DFT results

## WMoO6 in P21/m
SevenNet-0 (machine-learned potential) results
volume: 15 Å³ per atom

## WAl2 in Cmmm
PBEsol results
volume: 15 Å³ per atom

## HfZr2TiN4 in F222
PBEsol results
density: 8.662 g/cm³
mean distance to the nearest neighbour: 2.207 Å

## K6MgTe4 in P63mc
PET-MAD-S 1.6 (machine-learned potential) results
shear modulus (Hill average): 6.87 GPa
Young's modulus (Hill average): 18.01 GPa
elastic constant C11: 28.25 GPa
elastic constant C12: 12.81 GPa
elastic constant C13: 12.46 GPa
elastic constant C33: 16.41 GPa